Compound & Case & Functional & avg. d(Au–N_ring) [Å] & Mean Au–O(hydroxo) distance [Å] & Average Au–OH₂ bond length [Å] & Number of hydrogen bonds donated to outer-sphere water molecules & Number of H-bonds accepted from outer-shell waters \\
\hline
aqueous [Au(C3H4N2)(OH)(H2O)2]²⁺ & square planar, singlet, ligand bound by 1 ring N, protonated at ring N; ligand, in any protonation state: imidazole & B3LYP-D4/C-PCM with 12 explicit outer waters & 2.000 & 1.965 & 2.030 & 5 & 1 \\